DFT results

r2SCAN+rVV10 run on hexagonal 2H-WS2 (P63/mmc) with S sites 1% occupied by As (3.7×10²⁰ dopants/cm³), bulk layered crystal, periodic array of neutral dopants, at the undoped r2SCAN+rVV10 lattice, site symmetry 3m (remark: not checked against measurements) finished: average As nearest-neighbor distance = 2.542 Å, shift of As away from its nominal lattice site = 0.19 Å, average bond length of the replaced host atom before doping = 2.409 Å
r2SCAN meta-GGA run on SiC (polytype 3C, space group F-43m, dopant As, C-site dopant occupancy 6.25%, concentration 3.0×10²¹ cm⁻³), periodic doping, neutral charge state, lattice vectors held at pristine r2SCAN values, -43m symmetry at the dopant (remark: not checked against measurements) finished: average As nearest-neighbor distance = 2.198 Å, shift of As away from its nominal lattice site = 0.00 Å, average bond length of the replaced host atom before doping = 1.887 Å
r2SCAN meta-GGA run on P42/mnm SnO2 with [As_Sn] = 1.7×10²¹ cm⁻³ (6.25% of Sn sites), periodic array of neutral dopants, at the undoped r2SCAN lattice, site symmetry mmm (remark: not checked against measurements) finished: average As nearest-neighbor distance = 1.929 Å, shortest bond length around As = 1.927 Å, largest first-shell As–neighbor separation = 1.930 Å, shift of As away from its nominal lattice site = 0.00 Å, average bond length of the replaced host atom before doping = 2.064 Å
r2SCAN meta-GGA run on SiC (polytype 3C, space group F-43m, dopant As, C-site dopant occupancy 3.7%, concentration 1.8×10²¹ cm⁻³), periodic doping, neutral charge state, lattice vectors held at pristine r2SCAN values, -43m symmetry at the dopant (remark: not checked against measurements) finished: average As nearest-neighbor distance = 2.175 Å, shift of As away from its nominal lattice site = 0.00 Å, average bond length of the replaced host atom before doping = 1.887 Å
r2SCAN+rVV10 run on hexagonal 2H-MoS2 (P63/mmc) with S sites 1% occupied by As (3.7×10²⁰ dopants/cm³), bulk layered crystal, periodic array of neutral dopants, at the undoped r2SCAN+rVV10 lattice, site symmetry 3m (remark: not checked against measurements) finished: average As nearest-neighbor distance = 2.542 Å, shift of As away from its nominal lattice site = 0.19 Å, average bond length of the replaced host atom before doping = 2.405 Å
r2SCAN meta-GGA run on SiC (polytype 3C, space group F-43m, dopant As, C-site dopant occupancy 3.12%, concentration 1.5×10²¹ cm⁻³), periodic doping, neutral charge state, lattice vectors held at pristine r2SCAN values, -43m symmetry at the dopant (remark: not checked against measurements) finished: average As nearest-neighbor distance = 2.192 Å, shift of As away from its nominal lattice site = 0.00 Å, average bond length of the replaced host atom before doping = 1.887 Å
r2SCAN meta-GGA run on Ge (Fd-3m) doped with 0.463 at.% substitutional As (2.0×10²⁰ cm⁻³), periodic doping, neutral charge state, lattice vectors held at pristine r2SCAN values, -43m symmetry at the dopant (remark: not checked against measurements) finished: average As nearest-neighbor distance = 2.506 Å, shift of As away from its nominal lattice site = 0.00 Å, average bond length of the replaced host atom before doping = 2.458 Å
r2SCAN+rVV10 run on 2H-WSe2 (P63/mmc) with As on 2.08% of the Se sites (6.7×10²⁰ cm⁻³), bulk layered crystal, periodic array of neutral dopants, at the undoped r2SCAN+rVV10 lattice, site symmetry 3m (remark: not checked against measurements) finished: average As nearest-neighbor distance = 2.540 Å, shift of As away from its nominal lattice site = 0.04 Å, average bond length of the replaced host atom before doping = 2.533 Å